Formula  Space group  System  Theory  Remark  Magnetic moment [μB/atom]  expt.
NiCo2Ru3  P-3m1  -  vdW-DF-cx  -  0.50  -
FeNi  P-6m2  [1-100], [0001] shear strain component = +3%  TPSS  -  1.57  unstrained Fe0.5Ni0.5 (alloy, Fm-3m): saturation moment per atom = 1.56 μB (single crystal, 300 K, disordered, volume magnetization)
CrHfN  Cmmm  [100], [001] shear strain component = +3.38%  DFT-LDA  -  0.00  -
manganese(III) phosphate (MnPO4)  Cmcm  biaxially strained by -2% in the (001) plane  GGA-PBEsol  -  0.67  -
Mo2FeCsO8  P-3m1  -  r²SCAN  -  0.42  -
PtMnF4  I4/mcm  -  PBE+U  -  0.00  -
orthorhombic yttrium chromite  -  biaxially strained by +2% in the (100) plane  r²SCAN  not the ground state  0.60  -
ScVBr6  P-31m  on the lattice of ScVCl6  PBE+D3(BJ)  -  0.25  -